DFT results

Calculations on rock-salt MgO with 6 Be for Mg in 16 formula units (lowest arrangement found, stress-free, space group P1, pseudocubic axes a ≤ b ≤ c) with GGA-PBEsol (remark: not checked against measurements; the rock-salt cell is probably only metastable; the rock-salt cell is far from its ideal form; includes local shifts around the defects) yield an avg. Mg polar shift ∥ c of 0.136 angstrom and a P_ion (formal charges) of 34.3 μC/cm2.